DFT results

According to HSE, Ir1 La1 Pd1 Ti2 in I4mm, No. 107 has a wavenumber of the lowest-lying optical phonon at the Brillouin zone centre (negative if imaginary) of 97.02 cm⁻¹.
According to GGA-PBEsol, Hf2 Mg2 O7 Sr1 in I4/mmm, No. 139 has a wavenumber of the lowest-lying optical phonon at the Brillouin zone centre (negative if imaginary) of 14.92 cm⁻¹, an average high-frequency dielectric constant of 4.149, a direction-averaged n(0) of 2.037 and an optical anisotropy Δn (ne − no) of -0.051.